[r2SCAN+D4] cubic dicesium cerium hexachloride (Cs2CeCl6) in Fm-3m, #225, (111) face, 18.3-Å-thick slab: ionization potential (IP) = 7.31 eV
[WC] RhPt2Ge4 in C2/m, (010) surface, 5.0 Å film (remark: doubtful: it includes the strain energy of another functional's geometry): specific surface energy = 1.45 J m⁻²
[MACE-MPA-0 (machine-learned potential)] orthorhombic CoNb2TiHf3Sb2 in Amm2, #38: volume per atom = 19.2 A^3/atom
[HSE06] orthorhombic Ba3Ge4(010) slab in Immm, #71, 12.4-Å-thick slab (remark: doubtful: it includes the strain energy of another functional's geometry): specific surface energy = 0.76 J m⁻²
[PET-OMat-S (machine-learned potential)] trigonal CrMoWC3 in P3m1, #156, neutral tungsten antisite on the molybdenum site (WMo), 24-atom simulation cell, with respect to the elemental phases: E_form = 0.07 eV
[PBEsol+DMFT] orthorhombic Zn6Co6Mg in Immm, #71: max. long-lived d moment (PM state) = 0.766 μB, max. instantaneous d moment = 1.505 μB
[MS-PBEl] hexagonal SnAsSe3 in P63mc, #186, freestanding sheet, layer count 2: density of states within about 0.2 eV of the Fermi energy = 0.521 states/eV per atom
[r2SCAN] monoclinic Ni9PdCo3Fe3 in Pm, #6, gold substitutional on cobalt (AuCo) (next to 1 Co, 2 Fe, 7 Ni and 2 Pd), sublattice concentration 1/6: a = 7.102 angstrom, lattice parameter b = 3.577 angstrom, c = 7.146 angstrom, doped-site bond distance d_avg, averaged over the 12 nearest neighbours = 2.617 angstrom, volume change per atom = 1.999 %
[MS2] monoclinic Sn3Ge7Si2 in Cm, #8, neutral tin vacancy (VSn) (site 2 of 3), 36-atom simulation cell: density of states within about 0.4 eV of the Fermi energy = 0.185 states/eV per atom
[PBEsol] tetragonal AlCuPt2(100) slab in I4/mmm, #139, 6.0-Å-thick slab: density of states within about 0.2 eV of the Fermi energy = 0.360 states/eV per atom
[r2SCAN+rVV10] monoclinic cobalt trichloride (CoCl3) in C2/m, #12: a = 5.721 angstrom, lattice parameter b = 9.907 angstrom, c = 5.924 angstrom
[PBEsol] tetragonal TiHfGe in I4/mmm, #139: C33 = 297.0 GPa, C44 = 91.01 GPa, Poisson's ratio νH in the Hill approximation = 0.287